{"formula": "OH-covered Cu2O(100) (5.6 bridging OH per nm²), a model for native Cu oxide", "case": "reaction Ru(EtCp)2 → Ru(EtCp)* + EtCp* (Ru(EtCp)2 = bis(ethylcyclopentadienyl)ruthenium), A = 1.43 nm² per cell", "xc": "r2SCAN+rVV10", "remark": "not checked against measurements", "reaction energy to the adsorbed products, relative to the separated reactants [eV]": 1.58}
{"formula": "Si32C16O48H32 supercell representing OSG (SiCOH) with one CH2 bridge per three oxygen bridges", "case": "reaction Si-C + HF → Si-F + H-C of one molecule with one Si-C bond, single site chosen for a low-energy transition state: bond length 1.85 Å, Si under attack with 2 O and 2 C neighbors, departing C with 2 H and 2 Si neighbors and angles to the bond of 107°, 108° and 120°", "xc": "r2SCAN+rVV10", "remark": "this method missed its lab check on reaction energies; the glass is a bond-switching model", "reaction energy relative to the gas-phase molecule and the pristine glass (negative = exothermic) [eV]": -1.59}
{"formula": "adsorbate-free Si(100) reconstructed p(2×2) with buckled dimers", "case": "reaction MoCl5 → MoCl4* + Cl* (dissociative adsorption), A = 1.18 nm² per surface cell", "xc": "RPBE//r2SCAN+rVV10", "remark": "not checked against measurements; its electronic state is in doubt; other bonds change too", "reaction energy relative to the separated reactants [eV]": -2.78}
{"formula": "splitting of SiF(CH3)2* into co-products SiFCH3* and CH3* on the (110) face of molybdenum", "xc": "optB88-vdW//rev-vdW-DF2", "remark": "not checked against measurements", "reaction energy for separately adsorbed reactants and products [eV]": -0.16}
{"formula": "bare Ru(0001) surface", "case": "reaction Ru(tmm)(CO)3 → Ru(tmm)(CO)3* (between the inhibitors; Ru(tmm)(CO)3 = tricarbonyl(trimethylenemethane)ruthenium) at a full inhibitor layer of pivalic acid (bound by tBuCOOH → C5H9O2* + ½ H2; 3.8 per nm²), less one molecule per cell,, A = 1.57 nm² per cell", "xc": "optB88-vdW//r2SCAN+rVV10", "remark": "not checked against measurements; the inhibitors move aside, over an unknown barrier", "reaction energy to the adsorbed products, relative to the separated reactants [eV]": -1.76}
{"formula": "splitting of an adsorbed H2 molecule into 2 H adatoms on H-precovered Rh(211), initial H coverage 15.0 nm⁻²", "case": "in-plane cell area 1.07 nm²", "xc": "optB88-vdW//rev-vdW-DF2", "remark": "not checked against measurements; a pose with a barely broken bond is lower; an adsorbed state may be short-lived; only a state on top of the layer, and a chemisorbed one may have been missed; it may split as it lands", "reaction energy for separately adsorbed reactants and products [eV]": -0.50}
{"formula": "β-Si3N4(0001) with 6.0 NH2 and 6.0 NH per nm²", "case": "etch step (*N)2(*NH)SiF + SF4(g) → (*N)2SiF2 + *NH(SF3) (SF4 breaking the Si-N back bond (to *NH)), 1.50 nm² cell", "xc": "rev-vdW-DF2//r2SCAN+rVV10", "remark": "not checked against measurements", "reaction energy from the separated reactants to the product [eV]": 3.26}
{"formula": "α-cristobalite SiO2(101) with 4.9 single silanols per nm²", "case": "reaction O-Zr(C5H5)(NMe2)2* + H → O-Zr(C5H5)(NMe2)* + HNMe2 (ligand's removal by a hydrogen atom; following O-H* + ZrCp(NMe2)3 → O-Zr(C5H5)(NMe2)2* + HNMe2; the grafted Zr is bonded to one O of the surface), 1.63 nm² cell", "xc": "rev-vdW-DF2//r2SCAN+rVV10", "remark": "not checked against measurements", "energy change from the separated reactants to the separated products, at the energetically preferred site found [eV]": -0.64}